Computed values

## LiHgSn in P63/mmc
GGA-PBE results
near-Fermi-level density of states (DOS, window half-width ≈ 0.2 eV): 0.487 states/eV per atom

## CuO4I in I-42m
revPBE+D3(BJ) results
mean atomic volume: 14 Å³ per atom

## tetragonal GeO2
GGA-PBEsol results
calculated energy gap: 1.6 eV
experiment: band gap 4.6 eV (rutile)

## CuAu-ordered InGaP2
LDA results
calculated minimum vertical band gap: 0.938 eV
experiment: Ga0.5In0.5P (alloy, F-43m): band gap 1.9 eV (298 K, direct, random alloy (disordered Ga/In))

## ilmenite TiFeO3 in R-3, +2% biaxial strain in the (0001) plane
PET-OMat-S (machine-learned potential) results
strain energy: 8.643 meV per atom
mean in-plane stress (negative in compression): 6.277 GPa

## WPCl, sheet
GGA-PBEsol results
calculated minimum vertical band gap: 0.870 eV

## PbSnSSe in P4/mmm
GGA-PBE results
mean atomic volume: 28 Å³ per atom

## Pb6C5Ge in R3
PET-MAD-S 1.6 (machine-learned potential) results
softest optical mode frequency at q = 0 (negative if unstable): 50.27 1/cm

## Ba3MnSb2O9 in C2/c
r²SCAN results
net magnetization: 0.3 μ_B/atom

## WMo2N3 in P-6m2, +2% biaxial strain in the (11-20) plane, other dimensions held
GGA-PBEsol results
near-Fermi-level density of states (DOS, window half-width ≈ 0.4 eV): 0.489 states/eV per atom
strain energy: 22.33 meV per atom
mean in-plane stress (negative in compression): 17.55 GPa

## Ti2VWMn4 in R-3m
GGA-PBEsol results
mean atomic volume: 12 Å³ per atom

## TiBi2AlO6 in R-3, -1.2% biaxial strain in the (0001) plane
PET-OMat-S (machine-learned potential) results
mean atomic volume: 12 Å³ per atom